Calculated properties

According to DFT-LDA, Au substituting for Zn in AgCuZnSnTe4 (I-4) (1 in 5) (remark: doubtful: it includes the strain energy of another functional's geometry) has a substitution energy of 0.69 eV.

At the MACE-MPA-0 (machine-learned potential) level, Hf₃UN₄ (No. 221) shows a formation energy of -1.69 eV/atom.

At the r2SCAN meta-GGA level, a (010)-oriented surface of ScAlGe (No. 63) (9.8 Å thick) shows a density of states within about 0.2 eV of the Fermi level of 0.330 states/eV per atom.

According to r2SCAN+SOC, V_{C}× (site 3 of 3) in Ta₅Ti₃C₈ (No. 21) (32-atom host supercell) has a density of states within about 0.4 eV of the Fermi level of 0.289 states/eV per atom.

At the r2SCAN meta-GGA level, NdIr₂Ge₂ (No. 129) (remark: doubtful: the cell isn't fully relaxed) shows a density of states within about 0.2 eV of the Fermi level of 1.150 states/eV per atom, a spin polarisation near the Fermi level of 55.04 % and a largest spin moment on one atom of 3.323 μB.

According to HSE06 hybrid DFT, rhombohedral silver fulminate (AgNCO) has a formation energy of 0.38 eV/atom.

According to r2SCAN+SOC, V_{Sc}× in ScAgZn₂ (No. 225) (supercell size: 32 atoms, reference: pure elements) has a formation energy of 1.29 eV.

According to r2SCAN+D3(BJ)-ATM, a nanosheet of InGaS₂Se (No. 36) (N = 3 layers) has a cleavage energy of 0.25 J/m2.

According to DFT (PBEsol), a (100)-oriented surface of Pu₂Pt₂In (No. 127) (3.8 Å thick) (remark: not the ground state) has a work function of 2.85 eV.

According to AM05, Ga substituting for Zn in BaLaAu2Zn2 (P-3m1) (12.5% Ga) has a density of states within about 0.4 eV of the Fermi level of 0.690 states/eV per atom.

According to rVV10, v_{Te}× (site 1 of 4) in HfZr₂VTe₈ (No. 10) (24-atom host supercell) has a density of states within about 0.4 eV of the Fermi level of 0.410 states/eV per atom, a spin polarisation near the Fermi level of 41.82 %, a net spin moment of the cell of 3.986 μB and a largest spin moment on one atom of 1.936 μB.

According to r2SCAN meta-GGA, Ni_{Au} in NbAu₂ (No. 191) (1 out of 18) has a lattice constant a of 4.636 Å, a lattice constant c of 2.733 Å, a mean distance from the doped site to its 11 nearest neighbours of 2.802 Å and a change in volume per atom of -1.477 %.

According to PET-OMat-S+D3(BJ) (machine-learned potential), a neutral Ca interstitial in CaI2 (R-3m) (36-atom cell, I-rich) has a formation energy of 6.65 eV.

At the EAM (force field) level, CoPdNi₅ (No. 160) shows a lowest optical phonon at the zone centre (negative if imaginary) of 53.23 cm⁻¹.

At the r2SCAN meta-GGA level, V_{Ti}× in Ti₃N (No. 167) (32-atom host supercell) shows a density of states within about 0.4 eV of the Fermi level of 0.797 states/eV per atom.

At the optB86b-vdW level, Sb substituting for Te (site 2 of 2) in Ag2Ga2SeTe3 (C2) (1 in 12) (remark: doubtful: it includes the strain energy of another functional's geometry) shows a substitution energy of 1.02 eV.

According to HSE06+D3(BJ), Hf_{Sb} in Sb₂Se₂Te (No. 166) (1 out of 14) has a calculated widest gap near the Fermi level of 0.946 eV and a calculated gap between filled and empty levels of 0.000 eV.

According to HSE06 hybrid DFT, Ta_{In}× in Ta₃In (No. 223) (supercell size: 32 atoms, chemical potential limit: Ta-rich) (remark: doubtful: it includes the strain energy of another functional's geometry) has a formation energy of -1.15 eV.

At the HSE06 hybrid DFT level, a (100)-oriented surface of MgSc₂Au₂ (No. 127) (7.6 Å thick) shows a density of states within about 0.2 eV of the Fermi level of 0.555 states/eV per atom.

According to r2SCAN meta-GGA, O_{N} in Zr₃AlN₂ (No. 194) (1 out of 12) has a density of states within about 0.4 eV of the Fermi level of 0.369 states/eV per atom.

According to DFT (PBEsol), Ca4AuAgN2 (Amm2) (remark: without LO-TO splitting) has a highest zone-center phonon frequency of 458 cm-1.

At the r2SCAN meta-GGA level, a neutral Sr vacancy in SrBiAs (Cmcm) (30-atom cell) (remark: doubtful) shows a density of states within about 0.4 eV of the Fermi level of 0.373 states/eV per atom.

According to DFT (PBEsol), V_{Tl}× in RbTlS₅ (No. 8) (supercell size: 28 atoms, reference: pure elements) has a formation energy of 1.35 eV.

According to GW (G₀W₀@r2SCAN), stannite Cu2CdSiTe4 (I-42m) has a calculated widest gap near the Fermi level of 0.883 eV and a calculated gap between filled and empty levels of 0.883 eV.

According to HSE06 hybrid DFT, NiCu₂Al (No. 160) (remark: doubtful: it includes the strain energy of another functional's geometry) has a formation energy of -0.09 eV/atom.

According to HSE06+D3(BJ), MoVS₃Se (No. 156) has a density of states within about 0.4 eV of the Fermi level of 0.068 states/eV per atom, a spin polarisation near the Fermi level of -26.95 % and a largest spin moment on one atom of 1.039 μB.

At the HISS level, the (110) surface of Ag2Sn3Se8 (C2/m) (13.0 Å film) shows a calculated band gap of 1.57 eV.

At the vdW-DF-cx level, a (110)-oriented surface of KNa₂Sb (No. 225) (10.9 Å thick) (remark: doubtful: it includes the strain energy of another functional's geometry) shows a surface energy of 0.50 J/m2.

At the r2SCAN meta-GGA level, the (001) surface of BaAgBiS3 (P21/m) (8.8 Å film) shows an ionization energy of 5.52 eV.

At the r2SCAN meta-GGA level, a (100)-oriented surface of Zr₃TiN₄ (No. 139) (6.7 Å thick) shows a work function of 2.20 eV.

According to r2SCAN+D3(BJ), a nanosheet of HfSn₂S₆ (No. 12) (1L nanosheet) has an ionization energy of 6.95 eV.

According to r2SCAN+rVV10, Hf_{Zr} in ZrNb₂CN₂ (No. 164) (1 out of 4) has a substitution energy of 0.02 eV.